First-principles data

ScMg2In4 (space group Cmmm) by r2SCAN -> Bader volume averaged over Sc sites 13.2 Å^3, Bader volume averaged over Mg sites 9.0 Å^3, Bader volume averaged over In sites 34.9 Å^3
Hg1 O5 P1 Tl1 (space group C2/c) by r2SCAN -> conduction-band effective mass 0.36 mₑ
In1 Ti1 Zr3 (space group Cmcm) by r2SCAN -> elastic stiffness constant C$_{44}$ 35.4 GPa, elastic stiffness constant C$_{55}$ 75.6 GPa, elastic stiffness constant C$_{66}$ 60.9 GPa
LuNi2B2C (space group I4/mmm) by r2SCAN -> g(E$_{F}$) 0.54 per eV per atom
H1 Si1 Th1 (space group Cmcm) by r2SCAN -> heat of formation -0.70 eV per atom
Ga2 In1 Rh1 Sc4 (space group R$\bar{3}$m) by r2SCAN -> ε$_{1}$ at 633 nm 2.0, imaginary permittivity ε″ at 633 nm 15
Al2 Ge1 H2 O6 (space group C2/c) by r2SCAN -> elastic stiffness constant C$_{11}$ 293 GPa, elastic stiffness constant C$_{12}$ 106 GPa, elastic stiffness constant C$_{13}$ 65.9 GPa, elastic stiffness constant C$_{22}$ 213 GPa, elastic stiffness constant C$_{23}$ 50.8 GPa, elastic stiffness constant C$_{33}$ 242 GPa
Br1 K6 O5 Sb1 (space group F$\bar{4}$3m) by r2SCAN+rVV10 -> K 3p orbital occupancy per atom 6.0, K 3p-band center vs. VBM (occupied states) -13.24 eV, Sb 5s orbital occupancy per atom 0.7, Sb 5s-band center vs. VBM (occupied states) -7.99 eV, Sb 5p orbital occupancy per atom 1.2, Sb 5p-band center vs. VBM (occupied states) -4.66 eV
Cu4 Te4 Zr1 (space group I$\bar{4}$2m) by r2SCAN+rVV10 -> energy separation ΔE to the next valence band 0.00 eV
Ra2UF8 (space group C2/m) by r2SCAN+U -> V$_{zz}$(Ra) 22.3 ×10²¹ V/m², Ra quadrupolar asymmetry parameter η$_{Q}$ 0.98
Br5 La4 S1 (space group C2/m) by r2SCAN+rVV10 -> plasma frequency 1.70 eV, root-mean-square Fermi velocity 3.69 ×10⁵ m/s, electrical resistivity times electron MFP 79.0 ×10⁻¹⁶ Ω m², minimum plasma frequency 0.42 eV, plasma frequency along the direction where it is highest 2.78 eV, ρ × λ (best axis) 35.0 ×10⁻¹⁶ Ω m²
Cr2NiRh5 (space group I4/mmm) by r2SCAN -> V$_{zz}$(Cr) 0.85 ×10²¹ V/m², Cr quadrupolar asymmetry parameter η$_{Q}$ 0.74, magnitude of C$_{Q}$(Cr) 3.09 MHz, highest Cr NQR frequency 1.68 MHz, V$_{zz}$(Ni) -1.25 ×10²¹ V/m², Ni quadrupolar asymmetry parameter η$_{Q}$ 0.00